Calculated properties

Cu solute at the Σ3 (111)[1-10] STGB in fcc Al, 0.83 nm² per solute atom by PBEsol (remark: the same calculation in r2SCAN missed its lab check) → minimum segregation energy over all sites, relative to a substitutional site in bulk Al (negative if bound) 0.01 eV